DFT results

formula & symmetry & system & theory & remark & formation enthalpy [eV] \\
\hline
VW3Se8 & Pmm2, orthorhombic & neutral W vacancy (Vac_{W}) (site 3 of 3), 24-atom supercell, elemental reference states & rev-vdW-DF2 & - & 4.60 \\
Zn6S3Se2Te & P3m1, trigonal & neutral Zn vacancy (V_{Zn}) (site 6 of 6), 36-atom supercell, elemental reference states & LAK & doubtful: it includes the strain energy of another functional's geometry & 4.05 \\
PdAg2 & Pnma, orthorhombic & neutral Ag vacancy (V_{Ag}) (site 1 of 2), 36-atom simulation cell, Pd-rich chemical potentials & PET-OMat-S (machine-learned potential) & - & 0.91 \\
Zr3N2 & R-3c, rhombohedral & neutral B interstitial (B_{i}), 30-atom simulation cell, N-rich chemical potentials & LDA & doubtful: it includes the strain energy of another functional's geometry & -0.76 \\